[r²SCAN] nickeline (nickel arsenide) in P6₃/mmc: shear modulus = 58 GPa, elastic modulus = 154 GPa
[r²SCAN] CuAl2-type Ta₂Ni in I4/mcm: shear modulus = 98 GPa, elastic modulus = 258 GPa